* CoZrF6 (space group R-3): DFT (PBEsol) (remark: doubtful) calculated electronic band gap 0.27 eV
* patronite VS4 (space group C2/c): r2SCAN+D3(BJ) calculated electronic band gap 1.04 eV; vs measured: band gap 1.0 eV (approximate)